Simulation summary

Crystal, Symmetry, Theory, E_f [eV atom⁻¹]
Eu2H2O, P-3m1, r2SCAN, -1.58